{"compound": "PdNi2InSb", "space_group": "P3m1, No. 156", "system": "+2% isotropic strain within the (0001) plane", "method": "LAK", "N(E) within ~0.2 eV of E_F [states/eV per atom]": 0.513}
{"compound": "Mg4SSe3", "space_group": "Amm2, No. 38", "system": "(001) plane strained biaxially by +3.6%, remaining dimensions unchanged", "method": "DFT-HSE06", "mean nearest-neighbor separation [angstrom]": 2.574, "shortest Se–X distance (X in the first shell) [angstrom]": 2.608, "maximum first-shell bond length around selenium [angstrom]": 2.644}